gaseous Hf(GeH3)(NMe2)3, name: tris(dimethylamido)(germyl)hafnium / PBE0-D3(BJ)//ωB97X-D3(BJ) (remark: not checked against measurements; the ion is at best metastable) / anion vertical detachment energy: 0.57 eV